With TASK, we obtain for V_O defect in the interface region of a-HfO2 on a-SiO2 (5.5 Å into the a-HfO2 from interface 1) (remark: one site in one model; a lower structure may be missing; the same calculation in HSE06 missed its lab check) an E(+2/+1) − EV, with EV of amorphous HfO2 of 3.23 eV. Calculations on oxygen vacancy with 2 incorporated hydrogen atoms near the interface of amorphous HfO2 on amorphous Al2O3 (0.1 Å into the a-Al2O3 from interface 1) with r²SCAN (remark: one site in one model; a metastable level in HSE06; the passivant doesn't stay bonded at the defect; includes a wider rearrangement of the stack; the same calculation in HSE06 missed its lab check) yield an E(+4/+3) − EV, with EV of amorphous HfO2 of 4.10 eV and an E(+3/+2) − EV, with EV of amorphous HfO2 of 0.56 eV.